Computed values

## Co interface diffusion at the Ru(0001) ∥ TiN(111) CSL interface (Ti termination), matched at 16:13 surface cells, rotated by 13.9°, TiN strained by 0.3% and 0.3%
PBEsol results
remark: the same calculation in r2SCAN missed its lab check; an idealized interface
E_segr vs the solute in its ground-state site in bulk Ru (<0 = bound): -0.42 eV

## Mo diffusion along the Σ7 (21-30)[0001] symmetric tilt grain boundary in hcp Ru
PBEsol results
remark: the same calculation in r2SCAN missed its lab check
E_segr vs the solute in its ground-state site in bulk Ru (<0 = bound): -0.47 eV